Calculated properties

DFT (r2SCAN) run on TaGe (P213) finished: r2SCAN product λ⟨ω²⟩ of EPC constant and mean square phonon frequency = 106 meV², logarithmic average phonon frequency ω_log = 15.4 meV
DFT (r2SCAN) run on Sc3AgS (Pnma) finished: r2SCAN product λ⟨ω²⟩ of EPC constant and mean square phonon frequency = 133 meV², logarithmic average phonon frequency ω_log in r2SCAN = 15.4 meV
DFT (r2SCAN) run on V3WAl2C2 (P3m1) finished: r2SCAN product λ⟨ω²⟩ of EPC constant and mean square phonon frequency = 540 meV², logarithmic average phonon frequency ω_log in r2SCAN = 30.8 meV
DFT (r2SCAN) run on Sc3RuB7 (scandium ruthenium boride) (Cmcm) finished: r2SCAN product λ⟨ω²⟩ of EPC constant and mean square phonon frequency = 914 meV², logarithmic average phonon frequency ω_log in r2SCAN = 44.7 meV
DFT (r2SCAN) run on Sc6As5Se (C2/m) finished: r2SCAN product λ⟨ω²⟩ of EPC constant and mean square phonon frequency = 96 meV², logarithmic average phonon frequency ω_log in r2SCAN = 24.5 meV
DFT (r2SCAN) run on YNiC (yttrium nickel carbide) (P4_2/mmc) finished: r2SCAN product λ⟨ω²⟩ of EPC constant and mean square phonon frequency = 173 meV², logarithmic average phonon frequency ω_log in r2SCAN = 24.7 meV
DFT (r2SCAN) run on Ti4BN2 (Cmcm) finished: r2SCAN product λ⟨ω²⟩ of EPC constant and mean square phonon frequency = 605 meV², logarithmic average phonon frequency ω_log in r2SCAN = 35.3 meV
DFT (r2SCAN) run on YCu2Ge2 (I4/mmm) finished: r2SCAN product λ⟨ω²⟩ of EPC constant and mean square phonon frequency = 84 meV², logarithmic average phonon frequency ω_log in r2SCAN = 14.5 meV
DFT (r2SCAN) run on Sc2AsS (R-3m) finished: r2SCAN product λ⟨ω²⟩ of EPC constant and mean square phonon frequency = 208 meV², logarithmic average phonon frequency ω_log in r2SCAN = 23.5 meV, clean-limit depairing current density = 0.00 MA/cm²
DFT (r2SCAN) run on zirconium carbosulfide MAX phase finished: r2SCAN product λ⟨ω²⟩ of EPC constant and mean square phonon frequency = 242 meV², logarithmic average phonon frequency ω_log in r2SCAN = 30.5 meV
DFT (r2SCAN) run on intermetallic Cs2AgCd (R3m) finished: r2SCAN product λ⟨ω²⟩ of EPC constant and mean square phonon frequency = 12 meV², logarithmic average phonon frequency ω_log in r2SCAN = 4.6 meV
DFT (r2SCAN) run on Sc6Bi5Te (scandium bismuth telluride) (C2/m) finished: r2SCAN product λ⟨ω²⟩ of EPC constant and mean square phonon frequency = 55 meV², logarithmic average phonon frequency ω_log in r2SCAN = 16.6 meV
DFT (r2SCAN) run on Y3HgS (yttrium mercury sulfide) (Pnma) finished: r2SCAN product λ⟨ω²⟩ of EPC constant and mean square phonon frequency = 64 meV², logarithmic average phonon frequency ω_log in r2SCAN = 10.6 meV
DFT (r2SCAN) run on NdPt2B (neodymium platinum boride) (P6_222) finished: r2SCAN product λ⟨ω²⟩ of EPC constant and mean square phonon frequency = 170 meV², logarithmic average phonon frequency ω_log in r2SCAN = 13.4 meV
DFT (r2SCAN) run on Hf4ZnN2 (hafnium zinc nitride) (Cmcm) finished: r2SCAN product λ⟨ω²⟩ of EPC constant and mean square phonon frequency = 265 meV², logarithmic average phonon frequency ω_log in r2SCAN = 19.8 meV